Simulation summary

rVV10 predicts that SnSTe [R-3m] has a mean atomic volume of 27.7 Å³/atom.
DFT-r2SCAN predicts that KNdSe<sub>2</sub> [R-3m] (remark: not the ground state; doubtful: the cell isn't fully relaxed) has a net magnetization of 0.75 μ_B/atom.